DFT results

- an extra Br atom in amorphous Ta2N, in one cell, at the highest saddle of the easiest endless path, with nearby atoms Ta 2.53, Ta 2.59, Ta 2.61, Ta 2.64, Ta 2.72, Ta 2.78, Ta 2.84 Å away: r2SCAN (remark: a learned potential made the glass) Bader effective charge of Br -1.05 e, approximate volume change per added Br atom 15.4 Å^3, maximum host-atom displacement (Ta atom) 1.28 Å
- adsorbate-free Co (0001) facet, Br atom (bonded to 3 Co of the surface; one of 2 alike) of reacted Br2 (split into 2 × Br (on Co)), at a coverage of 1.19/nm²: r2SCAN on r2SCAN+rVV10 geometries (remark: other products may be lower) Bader atomic charge q(Br) in the electronic ground state -0.44 e, final-state partial charge on Br from Bader analysis, including the charge of the core hole 0.01 e, number of electrons gained by the adsorbate on core-hole formation from Bader analysis, which overestimates the charge transfer 0.58